Computed values

1. rock-salt lead monotelluride (Fm-3m, no. 225): r2SCAN+rVV10 mass density 8.13 g/cm^3, energy relative to competing phases -282 meV/atom, cohesive energy of the solid 3.29 eV per atom; vs lab value: density 8.16 g/cm³ (given as specific gravity), cohesive energy 465 kJ/mol (heats of formation)
2. Cu2Al2TeS3 (C2, no. 5): r²SCAN mass density 4.13 g/cm^3, energy relative to competing phases 46 meV/atom, cohesive energy of the solid 4.05 eV per atom
3. NdTa2O6F (Imma): r²SCAN mass density 7.21 g/cm^3, energy relative to competing phases 63 meV/atom
4. Fe2Al9 (P2_1/c, no. 14): r²SCAN mass density 3.57 g/cm^3, energy relative to competing phases 35 meV/atom, cohesive energy of the solid 3.92 eV per atom, DOS at EF 0.31 per eV per atom